{"formula": "a-Si3N4 with 4.3 NH2/nm² and 4.3 NH/nm²", "case": "HfCl4 adsorbed on a full inhibitor layer of benzotriazole (bound by benzotriazole + NH2* → C6H4N3* + NH3; 3.4 per nm²), surface cell area 1.16 nm²", "xc": "transition-state theory on r²SCAN+rVV10", "remark": "not checked against measurements; one patch of a glass that a learned potential made; the slab has a lower form; with estimated vibrations", "molecular desorption activation energy from the local Arrhenius slope at 250 °C [eV]": 0.54, "log10 of the prefactor of molecular desorption in s⁻¹ at 250 °C": 16.5, "log10 of the first-order rate constant for molecular desorption in s⁻¹ at 150 °C": 10.0, "log10 of the first-order rate constant for molecular desorption in s⁻¹ at 250 °C": 11.2, "log10 of the first-order rate constant for molecular desorption in s⁻¹ at 350 °C": 12.1}
{"formula": "amorphous SiO2 with 4.1×10¹⁴ OH/cm²", "case": "MoCl5 adsorbed on a full inhibitor layer of HCOOH (bound by HCOOH + OH* → CHO2* + H2O; 4.1 per nm²), less one molecule per cell,, surface cell area 1.45 nm²", "xc": "transition-state theory on HSE06-D3(BJ)//r²SCAN+rVV10", "remark": "not checked against measurements; one patch of a glass that a learned potential made; the slab has a lower form; with estimated vibrations", "molecular desorption activation energy from the local Arrhenius slope at 400 °C [eV]": 1.00, "log10 of the first-order rate constant for molecular desorption in s⁻¹ at 250 °C": 8.4, "log10 of the first-order rate constant for molecular desorption in s⁻¹ at 400 °C": 10.6, "log10 of the first-order rate constant for molecular desorption in s⁻¹ at 550 °C": 11.9}
{"formula": "amorphous Al2O3 with 7.2×10¹⁴ OH/cm²", "case": "bis(cyclopentadienyl)dihydridomolybdenum adsorbed on a full inhibitor layer of acetic acid (bound by AcOH + OH* → C2H3O2* + H2O; 5.4 per nm²), surface cell area 1.11 nm²", "xc": "transition-state theory on rev-vdW-DF2//r²SCAN+rVV10", "remark": "not checked against measurements; one patch of a glass that a learned potential made; the reference layer relaxed to a lower form; the slab has a lower form; with estimated vibrations", "molecular desorption activation energy from the local Arrhenius slope at 250 °C [eV]": 0.43, "log10 of the first-order rate constant for molecular desorption in s⁻¹ at 150 °C": 11.9, "log10 of the first-order rate constant for molecular desorption in s⁻¹ at 250 °C": 12.9}
{"formula": "bare Ru(0001) surface", "case": "trimethylaluminium adsorbed, surface cell area 1.01 nm²", "xc": "transition-state theory on rev-vdW-DF2//r²SCAN+rVV10", "remark": "this method missed its lab check on desorption", "molecular desorption activation energy from the local Arrhenius slope at 250 °C [eV]": 1.76, "log10 of the first-order rate constant for molecular desorption in s⁻¹ at 150 °C": -1.8, "log10 of the first-order rate constant for molecular desorption in s⁻¹ at 250 °C": 2.2, "log10 of the first-order rate constant for molecular desorption in s⁻¹ at 350 °C": 4.9, "log10 of the first-order rate constant for molecular desorption in s⁻¹ at 450 °C": 6.8}
{"formula": "bare Cu(111) surface", "case": "RuO4 adsorbed on a full inhibitor layer of 2,2,6,6-tetramethyl-3,5-heptanedione (enol) (bound by Hthd → C11H19O2* + ½ H2; 1.3 per nm²), less one molecule per cell,, surface cell area 1.48 nm²", "xc": "transition-state theory on rev-vdW-DF2//r²SCAN+rVV10", "remark": "not checked against measurements; a better pose may have been missed; the inhibitors move aside, over an unknown barrier; with estimated vibrations", "molecular desorption activation energy from the local Arrhenius slope at 250 °C [eV]": 2.89, "log10 of the first-order rate constant for molecular desorption in s⁻¹ at 150 °C": -17.4, "log10 of the first-order rate constant for molecular desorption in s⁻¹ at 250 °C": -10.8, "log10 of the first-order rate constant for molecular desorption in s⁻¹ at 350 °C": -6.4}
{"formula": "bare Mo(110) surface", "case": "MoO2Cl2 adsorbed on a full inhibitor layer of hexanethiol (bound by HexSH → C6H13* + S* + ½ H2; 2.6 per nm²), surface cell area 1.54 nm²", "xc": "transition-state theory on optB88-vdW//r²SCAN+rVV10", "remark": "not checked against measurements; the inhibitors move aside, over an unknown barrier; with estimated vibrations", "molecular desorption activation energy from the local Arrhenius slope at 400 °C [eV]": 2.17, "log10 of the first-order rate constant for molecular desorption in s⁻¹ at 250 °C": -2.7, "log10 of the first-order rate constant for molecular desorption in s⁻¹ at 400 °C": 2.0, "log10 of the first-order rate constant for molecular desorption in s⁻¹ at 550 °C": 4.9}
{"formula": "amorphous HfO2 with 6.7×10¹⁴ OH/cm²", "case": "(cyclopentadienyl)tris(dimethylamido)hafnium adsorbed on a full inhibitor layer of butyltrihydroxysilane (bound by Si(nBu)(OH)3 + OH* → SiC4H11O3* + H2O; 4.2 per nm²), less one molecule per cell,, surface cell area 1.19 nm²", "xc": "transition-state theory on rev-vdW-DF2//r²SCAN+rVV10", "remark": "not checked against measurements; one patch of a glass that a learned potential made; the reference layer relaxed to a lower form; with estimated vibrations", "molecular desorption activation energy from the local Arrhenius slope at 250 °C [eV]": 0.66, "log10 of the first-order rate constant for molecular desorption in s⁻¹ at 150 °C": 11.2, "log10 of the first-order rate constant for molecular desorption in s⁻¹ at 250 °C": 12.7}
{"formula": "bare W(110) surface", "case": "WCl5 adsorbed on a full inhibitor layer of bis(dimethylamino)dimethylsilane (bound by SiMe2(NMe2)2 → SiC4H12N* + C2H6N*; 1.3 per nm²), less one molecule per cell,, surface cell area 1.48 nm²", "xc": "transition-state theory on rev-vdW-DF2//r²SCAN+rVV10", "remark": "not checked against measurements; with estimated vibrations", "molecular desorption activation energy from the local Arrhenius slope at 400 °C [eV]": 5.76, "log10 of the first-order rate constant for molecular desorption in s⁻¹ at 250 °C": -38.0, "log10 of the first-order rate constant for molecular desorption in s⁻¹ at 400 °C": -25.6, "log10 of the first-order rate constant for molecular desorption in s⁻¹ at 550 °C": -17.7}
{"formula": "TiN(100) (clean surface)", "case": "butanal adsorbed, surface cell area 1.16 nm²", "xc": "transition-state theory on rev-vdW-DF2//r²SCAN+rVV10", "remark": "not checked against measurements", "molecular desorption activation energy from the local Arrhenius slope at 250 °C [eV]": 1.13, "log10 of the first-order rate constant for molecular desorption in s⁻¹ at 150 °C": 5.1, "log10 of the first-order rate constant for molecular desorption in s⁻¹ at 250 °C": 7.7, "log10 of the first-order rate constant for molecular desorption in s⁻¹ at 350 °C": 9.4, "log10 of the first-order rate constant for molecular desorption in s⁻¹ at 450 °C": 10.7}
{"formula": "hydroxylated m-ZrO2(-111), bridging OH coverage 4.5 nm⁻²", "case": "(dimethylamino)trimethylsilane adsorbed, surface cell area 1.33 nm²", "xc": "transition-state theory on optB88-vdW//r²SCAN+rVV10", "remark": "not checked against measurements; includes a rearrangement of the surface", "molecular desorption activation energy from the local Arrhenius slope at 250 °C [eV]": 1.03, "log10 of the first-order rate constant for molecular desorption in s⁻¹ at 150 °C": 6.7, "log10 of the first-order rate constant for molecular desorption in s⁻¹ at 250 °C": 9.1, "log10 of the first-order rate constant for molecular desorption in s⁻¹ at 350 °C": 10.7, "log10 of the first-order rate constant for molecular desorption in s⁻¹ at 450 °C": 11.8}
{"formula": "amorphous TiO2 with 4.1 OH per nm²", "case": "HfCl4 adsorbed on a full inhibitor layer of butanethiol (bound by BuSH + OH* → C4H9S* + H2O; 2.7 per nm²), 1.46 nm² cell", "xc": "transition-state theory on r²SCAN+rVV10", "remark": "not checked against measurements; one patch of a glass that a learned potential made; with estimated vibrations", "molecular desorption activation energy from the local Arrhenius slope at 250 °C [eV]": 2.03, "log10 of the prefactor of molecular desorption in s⁻¹ at 250 °C": 17.8, "log10 of the first-order rate constant for molecular desorption in s⁻¹ at 150 °C": -6.4, "log10 of the first-order rate constant for molecular desorption in s⁻¹ at 250 °C": -1.7, "log10 of the first-order rate constant for molecular desorption in s⁻¹ at 350 °C": 1.4}
{"formula": "amorphous Ta2O5 with 4.7 OH per nm²", "case": "Mo(CO)6 adsorbed, 1.27 nm² cell", "xc": "transition-state theory on ωB97M-V//r²SCAN+rVV10", "remark": "not checked against measurements; one patch of a glass that a learned potential made; the slab has a lower form", "molecular desorption activation energy from the local Arrhenius slope at 250 °C [eV]": 0.75, "log10 of the first-order rate constant for molecular desorption in s⁻¹ at 150 °C": 8.3, "log10 of the first-order rate constant for molecular desorption in s⁻¹ at 250 °C": 10.1, "log10 of the first-order rate constant for molecular desorption in s⁻¹ at 350 °C": 11.2, "log10 of the first-order rate constant for molecular desorption in s⁻¹ at 450 °C": 12.0}